compound; system; functional; remark; result
surface step CH3C(C)CHC(CH3)CHO* + O* → CH3C(C)CC(CH3)CHO* + OH* on the (10-11) face of ruthenium; -; optB88-vdW//rev-vdW-DF2; the same calculation in rev-vdW-DF2 missed its lab check; activation barrier with respect to the separately adsorbed reactants 1.82 eV
reaction H2* + F* → HF* + H* on Mo(110) precovered with 8.0 O per nm²; slab area 1.12 × 10⁻¹⁴ cm² per cell; RPBE//rev-vdW-DF2; -; "activation barrier with respect to the separately adsorbed reactants 1.01 eV; activation energy of the reverse reaction from the separately adsorbed products 0.58 eV"
surface reaction RhCl(PF3)2(ads) + AlCl3(ads) → Rh(PF3)2(ads) + AlCl4(ads) on Al/Rh-terminated RhAl(110); -; r2SCAN+rVV10//rev-vdW-DF2; "the same calculation in rev-vdW-DF2 missed its lab check; only an estimate, as no saddle converged; further bonds break past the saddle"; activation barrier with respect to the separately adsorbed reactants 0.76 eV
CoCl2* + SiI3* -> CoCl* + SiClI3* on Si-terminated CoSi2 (111); -; rev-vdW-DF2; "this method missed its lab check; further bonds break past the saddle; the top lies below the separated reactants or products"; activation barrier with respect to the separately adsorbed reactants 0.89 eV
H*-assisted removal of one ligand from Rh(acac)2* as Hacac* to leave Rh(acac)* on Rh(111); Hacac: acetylacetone (enol), acac: acetylacetonate; RPBE//rev-vdW-DF2; only an estimate, as no saddle converged; activation barrier with respect to the separately adsorbed reactants 1.09 eV
MoF6* + SiI3* -> MoF5* + SiFI3* on Si-terminated tetragonal MoSi2 (112); -; rev-vdW-DF2; "this method missed its lab check; only an estimate, as no saddle converged; further bonds break past the saddle"; activation barrier with respect to the separately adsorbed reactants 1.31 eV
formation of SiH3* and HBr* from SiH4* and Br* on the silicon-terminated TiSi(210) surface (indexed with b < c < a); -; rev-vdW-DF2; "this method missed its lab check; only an estimate, as no saddle converged"; activation barrier with respect to the separately adsorbed reactants 1.45 eV
surface step CH3NC* + O* → CH2NC* + OH* on the (111) face of copper; -; optB88-vdW//rev-vdW-DF2; the same calculation in rev-vdW-DF2 missed its lab check; activation barrier with respect to the separately adsorbed reactants 0.60 eV
reaction (MeCp)* + O* → cyclo[C(CH2)CHCHCHCH]* + OH* on Ir(111); -; RPBE//rev-vdW-DF2; the barrier may be too low, as DFT didn't follow the whole path; activation barrier with respect to the separately adsorbed reactants 1.13 eV
reaction Mo(NH2)(Cp)* + H* → Mo(NH2)* + CpH* on Mo/N-terminated β-Mo2N(001); -; RPBE//rev-vdW-DF2; only an estimate, as no saddle converged; activation barrier with respect to the separately adsorbed reactants 2.47 eV
surface step NH3* + O* → NH2* + OH* on the (111) face of nickel; -; r2SCAN+rVV10//rev-vdW-DF2; "the same calculation in rev-vdW-DF2 missed its lab check; a lower minimum lies just before the saddle"; activation barrier with respect to the separately adsorbed reactants 0.79 eV
reaction Al(CH3CH(CH2)CH3)2* + Ti(N(CH3)2)2Cl2* → Al(CH3CH(CH2)CH3)2Cl* + Ti(N(CH3)2)2Cl* on Al-terminated γ-TiAl(110); -; r2SCAN+rVV10//rev-vdW-DF2; "the same calculation in rev-vdW-DF2 missed its lab check; the slab's lower magnetic state isn't used"; activation barrier with respect to the separately adsorbed reactants 0.61 eV